DFT results

Task: estimate the r2SCAN meta-GGA result for Ru-decorated Σ5 (310)[001] symmetric tilt GB in face-centred cubic Cu (substitutional at Cu site, 4.95 solute atoms/nm²).
Answer: shortest Ru-Cu distance 2.61 Å, Bader charge of the Ru solute -0.04 e and expansion normal to the boundary, relative to the clean one 0.04 Å